Simulation summary

an extra Mg atom in hydrogenated amorphous silicon carbide (SiC:H) with 42% H (charge 0, mean over cells' lowest sites) was studied in r²SCAN (remark: the glass is a bond-switching model), where its total magnetic moment equals 0 Bohr magnetons.
P_Se defect in a free-standing 1T-PtSe2 monolayer was studied in HSE06 (remark: such sites, shapes and spins missed their lab check), where its total spin moment, charge state +1 equals 0.0 Bohr magnetons, its nearest-neighbor distance of the P atom (to Pt) in the +1 charge state equals 2.26 Å, its Bader net charge on phosphorus in charge state +1 equals 0.47 e, its total spin moment, charge state 0 equals 1 Bohr magnetons, its nearest-neighbor distance of the P atom (to Pt) in the 0 charge state equals 2.32 Å and its Bader net charge on phosphorus in charge state 0 equals 0.32 e.
Within HSE06, an N dangling bond (backed by two Ga and one Al) with added H near the interface of Al2O3 on Al0.25Ga0.75N(0001) (1.3 Å into the Al0.25Ga0.75N from interface 2, the N face, (000-1), of Al0.25Ga0.75N against Al2O3) (remark: one site in one model) is found to have a spin-only total magnetic moment of the supercell, charge state 0 of 0.00 Bohr magnetons.
an O vacancy with added N near the interface of amorphous Al2O3 on amorphous InGaZn4O7 (1.0 Å into the amorphous InGaZn4O7 from interface 1) was studied in HSE06 (remark: one site in one model), where its spin-only total magnetic moment of the supercell, charge state 0 equals 1 Bohr magnetons, its nearest-neighbour distance of the N atom (N–Al), q = 0 equals 1.932 Å, its IAO charge on the nitrogen atom (q = 0) equals -0.74 e and its Hirshfeld spin population of the most spin-polarized atom, N, charge state 0 equals 0.65 Bohr magnetons.
oxygen vacancy near the a-Al2O3/a-InGaZnO4 interface (5.1 Å from interface 2 in a-InGaZnO4, coordinated by 2 In and 2 Zn) was studied in HSE06 (remark: one site in one model), where its spin-only total magnetic moment of the supercell, charge state 0 equals 0.00 Bohr magnetons and its shortest distance between neighbouring atoms across the vacancy, Zn-In, charge state 0 equals 2.68 Å.
Within HSE06, defect complex of Sn_Ga and H near the interface of amorphous SiO2 on amorphous InGaZnO4 (0.2 angstroms inside the InGaZnO4 (amorphous) from interface 1) (remark: one site in one model) is found to have a spin-only total magnetic moment of the supercell, charge state 0 of 0.00 Bohr magnetons.
Bi adatom on free-standing monolayer GaSe was studied in HSE06 (remark: such sites, shapes and spins missed their lab check), where its total spin moment, charge state -1 equals 0.0 Bohr magnetons, its nearest-neighbor distance of the Bi atom (to Ga) in the -1 charge state equals 2.65 Å, its Bader net charge on bismuth in charge state -1 equals 0.05 e, its total spin moment, charge state -2 equals 1 Bohr magnetons, its nearest-neighbor distance of the Bi atom (to Se) in the -2 charge state equals 2.64 Å and its height of bismuth above the surface atomic plane of the 2D layer (charge state -2) equals 1.50 Å.
Within HSE06, an N dangling bond (backed by three Ga) with S in place of the N near the interface of SiO2 on the polar faces of GaN (d = 1.0 Å into GaN, interface 2: N-polar GaN(000-1)/SiO2) (remark: one site in one model) is found to have a spin-only total magnetic moment of the supercell, charge state 0 of 0.00 Bohr magnetons, a nearest-neighbour distance of the S atom (S–Ga), q = 0 of 2.221 Å and an IAO charge on the sulfur atom (q = 0) of -0.14 e.